DFT results

GGA-PBEsol predicts that SnCN2 (P63/mmc) (remark: without LO-TO splitting) has a highest optical phonon frequency at Γ of 2129 cm-1.
HSE gives NaAuO2 (Cmcm) a theoretical direct band gap of 3.532 eV.
r²SCAN gives Mg5Sn3Se8 (R-3m) a mh* (harmonic average over directions) of 0.554 m0.
optB88-vdW predicts that LiCuSc2S4 (I-42m) has an average electron effective mass of 1.45 m0.
HSE predicts that TaRhPtZn (I-4m2) has a theoretical band-gap energy of 0.0 eV.
r²SCAN predicts that PtSbTe (Pmn21) has a theoretical band-gap energy of 0.0 eV.
MS2 predicts that BaMg2Si2 (I4/mmm) has a near-Fermi-level density of states (DOS, window half-width ≈ 0.2 eV) of 0.152 states/eV per atom.
GGA-PBEsol predicts that NbRu4Zn2Ge (P4/mmm) has a bulk elastic modulus of 240 GPa.
EAM (force field) predicts that Ti3MoCu2 (P-3m1) has an elastic tensor component C44 of 33.23 GPa, a ν (Hill average) of 0.332, a longitudinal sound velocity vl (polycrystalline) of 5.117 km s⁻¹, a polycrystalline shear wave velocity of 2.567 km s⁻¹ and a Debye characteristic temperature from elastic data of 342.6 K.
HSE predicts that CdZn2S3 (Cc) has a crystallographic density Dx of 4.339 g/cm³, a mean NN distance of 2.378 Å, an a-axis length of 6.821 Å, a unit-cell parameter b of 11.85 Å, a unit-cell parameter c of 6.802 Å and a β (conventional cell) of 109.2 °.
GGA-PBEsol gives ordered Sr1.75Ca0.25As (R3m) a bulk elastic modulus of 16 GPa.
GGA-PBEsol predicts that NbVB8 (C2/m) has a near-Fermi-level density of states (DOS, window half-width ≈ 0.2 eV) of 0.308 states/eV per atom.
PET-OMat-S (machine-learned potential) predicts that Co4Ga3Ge (P4/mmm) has an elastic tensor component C44 of 70.35 GPa, a ν (Hill average) of 0.371, a longitudinal sound velocity vl (polycrystalline) of 5.003 km s⁻¹, a polycrystalline shear wave velocity of 2.263 km s⁻¹ and a Debye characteristic temperature from elastic data of 330.9 K.
GGA-PBEsol gives wurtzite-derived Zn2PN3 (remark: without LO-TO splitting) a highest optical phonon frequency at Γ of 972 cm-1.
HSE gives BeCd3S4 (P-43m) ((001) plane strained biaxially by +1%, remaining dimensions unchanged) a theoretical direct band gap of 2.703 eV.
HISS predicts that BaMgAlSn2 (I-4m2) has an atomic volume of 28 Å³ per atom.
BLYP gives CaC2N2S2 (C2/c) (remark: doubtful: it includes the strain energy of another functional's geometry) a formation energy from the elements of -0.6 eV per atom.
r²SCAN predicts that Li2TlGaTe4 (I-4) (+2% strain applied along the [001] axis) has a mean transverse normal strain of -0.803 %.
B3PW91 gives BaSeBr (Immm) (-4.5% [010] uniaxial strain, lateral dimensions fixed) a theoretical direct band gap of 3.128 eV.
r²SCAN gives Mg2Zn3S3Te2 (R3m) (+2% strain applied along the [1-100] axis) a softest optical mode frequency at q = 0 (negative if unstable) of 29.40 cm-1.
GGA-PBEsol predicts that chalcopyrite MgGeAs2 (lattice fixed to that of MgSiAs2) has a mean NN distance of 2.443 Å and an average Ge-site bond length (4 nearest neighbors) of 2.401 Å.
GGA-PBEsol predicts that Cs4Pt2S2TeSe (Cm) has an a-axis length of 8.577 Å, a unit-cell parameter b of 10.63 Å, a unit-cell parameter c of 7.593 Å, a crystallographic density Dx of 6.389 g/cm³, a mean NN distance of 2.854 Å and a β (conventional cell) of 116.5 °.
GGA-PBEsol predicts that Zr4NiGa (I422) (remark: without LO-TO splitting) has a highest optical phonon frequency at Γ of 250 cm-1.
r²SCAN gives AlB4P4Sb (Imm2) a bulk elastic modulus of 132 GPa.